| formula | symmetry | method | volumetric mass density [g/cm^3] | mean NN distance [Å] | a-axis lattice constant [Å] | lattice parameter c [Å] | mean distance between the cesium site and the 12 closest atoms [Å] |
|---|---|---|---|---|---|---|---|
| Cs₂Zn₂AsSb | P6̄m2 | DFT-r2SCAN | 4.851 | 2.992 | 4.426 | 11.97 | 3.936 |